DFT results

## Be2PI [R3m], sheet, 2 layers
r²SCAN+D3(BJ)-ATM results
remark: doubtful
electron affinity: 4.5 eV

## CdHgSe2 (11-20) surface [P3m1], film thickness 8.8 Å
PBE results
electron affinity: 4.6 eV

## 4H-SnS2 [P63mc], two-dimensional (2D) nanosheet, 3-layer-thick film
r²SCAN+rVV10 results
electron affinity: 5.4 eV
observed: SnS2 (P-3m1): electron affinity = 4.2 eV

## AlSb (110) surface, film thickness 11.0 Å
r2SCAN results
electron affinity: 4.3 eV
observed: electron affinity = 3.65 eV (single crystal, (110) face, photoelectric threshold minus gap)

## NaCl (110) surface, film thickness 10.0 Å
PBE results
electron affinity: 2.0 eV
observed: NaCl (rock salt, Fm-3m): electron affinity = 0.5 eV (single crystal, from lowering of Na work function at Na colloids in NaCl, photoconductivity versus photoemission threshold)

## MgBi2O6 [P42/mnm], (100) surface, 7.3 Å film
LDA results
electron affinity: 7.3 eV

## In3PAs2 (11-20) surface [P3m1], film thickness 6.4 Å
PBE results
electron affinity: 4.4 eV

## ZrTiO4 [C2/m], (100) surface, 10.1 Å film
PBEsol results
electron affinity: 4.0 eV